BN (space group F-43m), C on N's site next to a vacancy of N, charge +1, spin 1/2, about Cs symmetry, nucleus: B with 1 C at 1.49 Å and 2 N at 1.50 Å, 2.94 Å from the atom with the most spin by DFT-HSE06 => quadrupole coupling eQVzz/h of ¹¹B 4.06 MHz, field-gradient asymmetry η 0.56, net spin on the atom (in its Voronoi cell) 0.092 electrons, net s spin on the atom (in its PAW sphere) 0.002 electrons, net p spin on the atom (in its PAW sphere) 0.029 electrons